Calculated properties

monoclinic Pd₅B₂(100)/cubic lead fluoride (111) interface
functional: r2SCAN+rVV10 with HSE06 band edges
remark: this method failed a lab check: a barrier's change between two metals on one substrate
electron barrier: 1.88 eV

erbium vanadium oxide (ErVO₃) [No. 62]
functional: r2SCAN+U
site moments without 4f moments (V): 1.52 μB

tantalum cobalt phosphide (Ta₄CoP) [No. 124]
functional: r²SCAN
lowest plasmon: 19.71 eV
width of hyperbolic range: 0.00 eV

potassium rhodium fluoride (KRhF₆) [No. 148]
functional: r2SCAN shifted to the HSE06 gap
direct absorption at 589 nm: 17 per μm

LaAuBi [C2/m], 197Au Mössbauer spectrum
functional: r2SCAN+rVV10
quadrupole splitting (Au): 2.11 mm/s
field gradient Vzz (Au): 19.7 ×10²¹ V/m²
field gradient's asymmetry (Au): 0.23

aluminum phosphate (101̄2) with a palladium(001) overlayer
functional: r2SCAN+rVV10 with HSE06 band edges
electron barrier: 3.59 eV

iron contact on β-Ga₂O₃(100)
functional: r²SCAN
interface energy: 1.44 J/m²

Ba₂MgAsP [No. 36], conduction electrons
functional: r2SCAN + spin-orbit coupling
highest power factor over relaxation time (with a coefficient of at least 100 microvolt per K, 900 K): 32 ×10¹⁰ W/(m K² s)

TiIr2Pt [P4/mmm]
functional: r²SCAN
field gradient Vzz (Ir): 5.50 ×10²¹ V/m²
field gradient's asymmetry (Ir): 0.68

Cu₂ZrTeSeS [No. 12]
functional: HSE06 + spin-orbit coupling
undoped Seebeck coefficient with scattering by density of states (300 K): 905 μV/K

yttrium cobalt platinum germanide (Y₂CoPt₄Ge₃) [No. 115]
functional: r²SCAN
field gradient Vzz (Co): -1.05 ×10²¹ V/m²
quadrupole coupling size (Co): 10.7 MHz
highest NQR line (Co): 2.29 MHz

barium indium gallium oxide (Ba₂InGaO₅) [No. 74], Mg substitutional on Ga (MgGa), growth conditions most conducive to defect formation
functional: r2SCAN with HSE06 band edges
formation energy with Fermi level in mid gap: -0.14 eV

intermetallic ZrTi₅ [No. 15]
functional: r²SCAN
mean Bader charge (Zr): -0.40 e

V3Mn2Al3 [Immm]
functional: r²SCAN
energy above hull: 34 meV/atom

SrIr2PdGa4 [R-3m], 193Ir Mössbauer spectrum
functional: r²SCAN
quadrupole splitting (Ir): 0.27 mm/s
field gradient Vzz (Ir): 1.76 ×10²¹ V/m²
field gradient's asymmetry (Ir): 0.00

gold scandium nitride (AuSc₃N₂) [No. 194]
functional: r²SCAN
field gradient Vzz (Au): -26.1 ×10²¹ V/m²
field gradient's asymmetry (Au): 0.00
quadrupole coupling size (Au): 346 MHz
highest NQR line (Au): 173 MHz